Computed values

Crystal, System, Method, Normal component of the S kinetic energy after 7.62 fs [eV], Normal component of the S kinetic energy after 15.91 fs [eV], Normal component of the S kinetic energy after 23.9 fs [eV], Normal component of the S kinetic energy after 35.81 fs [eV], Normal component of the S kinetic energy after 51.76 fs [eV], Normal component of the S kinetic energy after 69.76 fs [eV]
"reconstructed m-HfO2(001) with S_O substitutions at 0.9 nm⁻², introduced after reconstruction of the bare surface", "recoil ejection of S from the surface, 8.566 eV primary knock-on atom S in the topmost position, 3 S–Hf bonds to the slab, directed along the normal toward vacuum, 1.06 nm² cell, 0 K, one simulation", r2SCAN molecular dynamics, 7.78, 5.96, 4.23, 2.40, 1.37, 0.94